{"compound": "Y4ScAl2", "space_group": "R-3m", "method": "DFT (r2SCAN)", "magnetization M [μB/atom]": 0.30}
{"compound": "BeCoI4", "space_group": "I-4", "method": "r2SCAN+U+rVV10", "magnetization M [μB/atom]": 0.00}